{"compound": "NaCl-type tin monophosphide", "system": "+4.5% [001] uniaxial strain", "method": "SCAN", "volume [Å^3/atom]": 22.1}
{"compound": "TiZr3O8", "space_group": "C222", "method": "DFT (PBE)", "remark": "doubtful", "E_f [eV/atom]": -3.34}